DFT results

AlBrI* → AlBr* + I* on Al/Sc-terminated Al3Sc(111)
functional: rev-vdW-DF2
stretched Al-I bond length in the TS geometry (bond breaking): 3.02 angstrom
magnitude of the TS imaginary frequency with the slab atoms held fixed: 58 1/cm
net atomic Bader charges summed over the adsorbate in the transition state: -0.73 e
zero-point energy contribution to the forward activation barrier: -0.01 eV